{"compound": "ThPdAl3", "space_group": "I4mm", "system": "element: Al", "method": "r²SCAN, harmonic", "root-mean-square displacement of Al along one axis at 298 K by r2SCAN [Å]": 0.084}